{"formula": "Yb3Si5 on N-terminated diamond(110)", "xc": "r²SCAN", "interface energy [J m⁻²]": 4.54}
{"formula": "InP3 contact on GaN(000-1)", "xc": "r²SCAN", "interface energy [J m⁻²]": 1.29}
{"formula": "TaN on CdTe(001)", "xc": "r²SCAN", "interface energy [J m⁻²]": 0.68}
{"formula": "PdH on Si(110)", "xc": "r²SCAN", "interface energy [J m⁻²]": -1.57}
{"formula": "CrSi contact on 3C-SiC(100)", "xc": "r²SCAN", "interface energy [J m⁻²]": 1.94}
{"formula": "ErAs contact on α-Ga2O3(0001)", "xc": "r²SCAN", "interface energy [J m⁻²]": -2.48}
{"formula": "TiCo2Ga on ZnO(0001)", "xc": "r²SCAN", "interface energy [J m⁻²]": -1.77}
{"formula": "VN contact on BAs(001)", "xc": "r²SCAN", "interface energy [J m⁻²]": 1.43}
{"formula": "Ga on 3C-SiC(110)", "xc": "r²SCAN", "interface energy [J m⁻²]": 1.91}
{"formula": "VN contact on Ge(110)", "xc": "r²SCAN", "interface energy [J m⁻²]": 1.63}
{"formula": "Ti on InAlAs2(110)", "xc": "r²SCAN", "interface energy [J m⁻²]": -0.94}
{"formula": "Yb3Si5 contact on H-terminated diamond(110)", "xc": "r²SCAN", "interface energy [J m⁻²]": -0.19}
{"formula": "AuSn contact on BeTe(110)", "xc": "r²SCAN", "interface energy [J m⁻²]": 0.71}
{"formula": "MnSi contact on ZnO(000-1)", "xc": "r²SCAN", "interface energy [J m⁻²]": 0.30}
{"formula": "CoPt contact on β-Ga2O3(100)", "xc": "r²SCAN", "interface energy [J m⁻²]": 1.88}
{"formula": "YAg contact on CdZnTe2(001)", "xc": "r²SCAN", "interface energy [J m⁻²]": -0.94}